First-principles data

According to hybrid DFT (HSE06), a substitutional palladium dopant in C (Fd-3m) (ground-state structure at each charge state q) has a lowest principal value of the elastic dipole (positive if it expands the crystal) (charge +1, Fermi level at the valence band top) of 30.2 eV, a middle principal value of the elastic dipole (positive if it expands the crystal) (charge +1, Fermi level at the valence band top) of 30.2 eV and a highest principal value of the elastic dipole (positive if it expands the crystal) (charge +1, Fermi level at the valence band top) of 44.9 eV. According to HSE06 (partly with r2SCAN force constants) + T-matrix and Boltzmann transport, cobalt substituting for indium in ZnInGaO4 (R3m) (ordered model, charge q = 0, n_def = 1×10²⁰ cm⁻³) (remark: the same calculation in r2SCAN missed its lab check; the real, disordered material conducts heat much less well) has a lattice thermal conductivity at 300 K (along c) of 17.0 W/(m K). At the all-electron r2SCAN ΔSCF on r2SCAN+rVV10 geometries level, a C atom (bonded to 2 F) of gaseous difluorocarbene (CF2) (isolated gas-phase molecule) shows a core-level C 1s binding-energy shift (relative to C bonded to 4 H in gaseous CH4) of 7.33 eV. At the DFT (r2SCAN) level, ruthenium substituting for aluminum in InAlP2 (P-4m2) (remark: the spin is unsure) shows a unpaired electrons (charge +1) of 0.0, a unpaired electrons (charge 0) of 1 and a local moment on the Ru atom (charge 0, in its PAW sphere) of 0.52 μB. At the DFT (r2SCAN) level, O_C at the Si core of the 90° Shockley partial dislocation in SiC (F-43m) (Burgers vector 1/6⟨112⟩, line along ⟨110⟩, glide plane (111), core structure: glide set, with the double-period reconstruction, one defect per 12.3 Å of line) (remark: this method missed its lab check in Si) shows a binding energy to the dislocation (positive if they attract, Fermi level 0.52 eV above the valence band) of 0.78 eV and a binding energy to the dislocation (positive if they attract, Fermi level 1.72 eV above the valence band) of 1.52 eV. According to PBEsol on r2SCAN+rVV10 geometries, the 6-cation-layer unsupported (101) slab of anatase TiO2 (space group I41/amd) (2×1 cell, bare, 1 Mg on Ti sites and 1 O vacancy per 39 Å² cell, dopants in the outermost cation layer) (remark: not checked against measurements) has a solution energy (taking up rock-salt MgO and giving off rutile TiO2) of 0.745 eV per Mg and a change on doping in the vacuum-level step (face near the dopants minus far face) of -0.51 eV. At the DFT (r2SCAN) level, H-decorated N_Si near the interface of SiO2 on Si(001), interface model 3 (within non-crystalline SiO2, 0.8 Å from interface no. 1) (remark: one site in one model; one charge is only metastable; the passivant doesn't stay bonded at the defect; its rebonding leaves an atom further out short of a bond; its depth differs with its charge; the same calculation in HSE06 missed its lab check) shows a transition level above valence band of Si (-1/-2) of 1.98 eV. According to harmonic transition-state theory on rev-vdW-DF2, the dissociation of adsorbed CH3NCH into adsorbed CH3NC and H on the Al/Ru-terminated RuAl(110) surface (remark: this method missed its lab check on barriers) has a log10 of the forward rate constant in s⁻¹ (200 °C) of 8.7, a log10 of the forward rate constant in s⁻¹ (300 °C) of 9.8, a log10 of the forward rate constant in s⁻¹ (400 °C) of 10.6 and a log10 of the backward rate constant in s⁻¹ (300 °C, per site at unit coverages) of 6.8. According to LAK on r2SCAN geometries, GaN (space group P63mc) doped with 2.7×10²¹ cm⁻³ Sn (6.25% of the N sublattice) (periodically repeated neutral dopants, lattice constants fixed at the undoped r2SCAN values, no SOC) (remark: not checked against measurements) has a calculated mean energy of the third-lowest majority-spin impurity band in the gap (above the valence band edge) of 2.28 eV, a calculated bottom of the third-lowest majority-spin impurity band in the gap (above the valence band edge) of 1.48 eV, a calculated top of the third-lowest majority-spin impurity band in the gap (above the valence band edge) of 2.92 eV, a filling of the third-lowest majority-spin impurity band in the gap of 81 %, a share on Sn of the third-lowest majority-spin impurity band in the gap of 37 % and a share on Sn's neighbors of the third-lowest majority-spin impurity band in the gap of 27 %. At the hybrid DFT (HSE06) level, an N vacancy near the interface of Al2O3 on GaN(0001) (0.9 Å into the GaN from interface 2, the N face, (000-1), of GaN against Al2O3) (remark: one site in one model; one charge is only metastable; this method missed its lab check) shows a transition level above valence band of GaN (+1/0) of 3.84 eV and a transition level above valence band of GaN (0/-1) of 3.86 eV. At the r2SCAN+rVV10//rev-vdW-DF2 level, HCOOH adsorbed on Ir(100) (remark: the same calculation in rev-vdW-DF2 missed its lab check) shows an adsorption energy (negative if bound) of -1.06 eV and a formation energy (against H2O(g), CH4(g) and H2(g)) of 1.20 eV. At the PW6B95-D3(BJ)//ωB97X-D3(BJ) level, the gas-phase conversion of PtF6 to PtClF5 via protonolysis by HCl with release of HF (remark: the same calculation in ωB97M-V missed its lab check on activation energies; strong spin-orbit coupling is left out) shows a transition-state enthalpy at 298 K (relative to the separated reactants, triplet path, step 1 of 2) of -19.3 kJ/mol. At the rev-vdW-DF2//r2SCAN+rVV10 level, the reaction Zn* + 2 F* + PEt3(g) → Zn vacancy + ZnF2(PEt3)(g) at a top Zn atom (originally bonded to 5 F) on ZnF2(110) (1.65 nm² cell) (remark: not checked against measurements) shows an overall reaction energy per atom removed of 2.02 eV. At the transition-state theory on HSE06-D3(BJ)//r2SCAN+rVV10 level, the etch step *Ga + *NH2 + HF(g) + HF(g) → *Ga-F + HF(g) + NH3(g) (HF turning NH2 into NH3, with a second HF as the proton's relay) on GaN(0001) with a mixed termination of 75% Ga–NH2 and 25% Ga–NH3 (lateral cell area of 1.05 nm²) (remark: not checked against measurements; a barrierless path may exist; a higher saddle may lie on the way; the polar slab has an unscreened field; the saddle covers only a later part of the step) shows a log10 of the rate constant of crossing the barrier in s⁻¹ (from the start of the path, 25 °C) of -12.5, a log10 of the rate constant of crossing the barrier in s⁻¹ (from the start of the path, 250 °C) of -1.8 and a log10 of the rate constant of crossing the barrier in s⁻¹ (from the start of the path, 600 °C) of 3.9. According to transition-state theory with Eckart tunneling on ωB97M-V//ωB97X-D3(BJ), the gas-phase conversion of SiF(OCH3)3 to SiF2(OCH3)2 via protonolysis by HF with release of CH3OH (remark: this method missed its lab check on rates) has a log10 of the rate constant in cm³ molecule⁻¹ s⁻¹ (100 °C, high-pressure limit) of -20.8, a log10 of the rate constant in cm³ molecule⁻¹ s⁻¹ (200 °C, high-pressure limit) of -19.2, a log10 of the rate constant in cm³ molecule⁻¹ s⁻¹ (300 °C, high-pressure limit) of -18.2 and a log10 of the rate constant in cm³ molecule⁻¹ s⁻¹ (400 °C, high-pressure limit) of -17.4. According to DFT (r2SCAN), a Ga atom (bonded to 4 O; 3.85 Å from the defect) at interstitial H (charge +1; as a hydroxyl; nearest metals Zn at 2.4 Å, Zn at 2.4 Å, Zn at 2.5 Å, Zn at 2.5 Å and Zn at 2.7 Å) in amorphous Ga-Zn oxide (Ga:Zn = 1:5) (remark: such values missed their lab check; a learned potential made the glass; the sign means little, as η is near 1) has a quadrupole coupling C_Q of ⁷¹Ga of 12.3 MHz and a field-gradient asymmetry η of 1. At the r2SCAN+rVV10//rev-vdW-DF2 level, SiH2I2* → SiH2I* + I* on Co/Si-terminated CoSi(100) with 3.2 Me-amd per nm² (1.56 nm² cell, Me-amd: N,N'-dimethylacetamidinate) (remark: the same calculation in rev-vdW-DF2 missed its lab check on clean surfaces' barriers; the layer has a lower arrangement that the search missed; the saddle has no imaginary mode on a rigid slab; the saddle is mainly another motion than the bond's breaking; the slab's lower magnetic state isn't used; it binds differently on the clean surface; the clean surface's cell may differ in width) shows an energy of the transition state less that on the clean surface, both relative to the gas of 2.33 eV. According to DFT-PBEsol, perovskite SrTiO3 with 1 Ca for Sr and 1 Zr for Ti in 8 formula units (one quasi-random cell, stress-free, space group P1, pseudocubic axes a ≤ b ≤ c, single domain at 0 K and fixed strain) (remark: the same calculation in r2SCAN+rVV10 missed its lab check; the perovskite cell's tilts and polarity may come from its cation order; the cell is polar, so this may be a frozen ferroelectric's response; omits the quantum motion that keeps real SrTiO3 non-polar) has a mean static permittivity of 99.0, a static permittivity along a of 93.9, a static permittivity along b of 128 and a static permittivity along c of 75.0. At the HSE06 on r2SCAN geometries level, a Zn atom (bonded to 4 O; 3.19 Å from the defect) at an O vacancy holding one H (charge -1; as H on metal; the missing O was bonded to 1 In and 3 Zn; nearest metals Zn at 1.3 Å, In at 2.0 Å, Zn at 2.1 Å, Zn at 2.3 Å and Zn at 3.1 Å) in In-Zn-O in the amorphous phase (In:Zn at. ratio 1:3) (remark: such values missed their lab check; a learned potential made the glass; it may ionize in a larger cell; metals trap two of the electrons, and in HSE06 such forms are almost never as stable as charge +1) shows a quadrupole coupling C_Q of ⁶⁷Zn of 27.4 MHz. At the ωB97M-V//ωB97X-D3(BJ) level, gaseous Co(vtms)(CO)(NO) (name: carbonyl(nitrosyl)(vinyltrimethylsilane)cobalt) (remark: not checked against measurements; the double hybrid and the other functionals disagree; spin-contaminated) shows a vertical electron affinity of 0.63 eV and an adiabatic electron affinity of 1.01 eV. At the hybrid DFT (HSE06) level, antimony substituting for lanthanum in A-La2O3 (charge +1, spin 1/2, about C3v symmetry, nucleus: O with 1 Sb at 1.99 Å and 3 La at 2.53 to 2.66 Å, 1.99 Å from the atom with the most spin, mean of 3 alike) (remark: this charge is never the stable one) shows a net p spin on the atom (in its PAW sphere) of 0.135 electrons. According to B3LYP-D4/C-PCM, the transition state in the aqueous cleavage of Al-N in the AlCl2(H2O)-NHAl(OH)2(H2O) model cluster of AlN by the OH⁻ ion (3 further explicit waters, etchant at 1 mol/L, hydrolysis; at this point: Al-N breaks) has a Al-N distance (bond to the leaving group) of 3.077 Å and a magnitude of the imaginary frequency of 90 cm-1. According to hybrid DFT (HSE06), manganese substituting for titanium in anatase (TiO2) (charge 0, spin 3/2, about D2d symmetry, nucleus: O with 1 Mn at 1.90 Å and 2 Ti at 1.93 to 1.99 Å, 1.9 Å from the atom with the most spin, mean of 4 alike) has a net p spin on the atom (in its PAW sphere) of -0.005 electrons. According to hybrid DFT (HSE06), the aluminum–aluminum complex (Al_Hf–Al_Hf) in HfZrO4 (Pc) (polar orthorhombic phase, Hf and Zr in alternate (001) planes, charge -1, spin 1/2, about C1 symmetry, nucleus: Zr with 7 O at 2.05 to 2.35 Å, 3.52 Å from the atom with the most spin) (remark: this charge is never the stable one) has a quadrupole coupling eQVzz/h of ⁹¹Zr of -27.3 MHz, a field-gradient asymmetry η of 0.75, a net spin on the atom (in its Voronoi cell) of -0.001 electrons, a net s spin on the atom (in its PAW sphere) of -0.001 electrons and a net d spin on the atom (in its PAW sphere) of -0.001 electrons.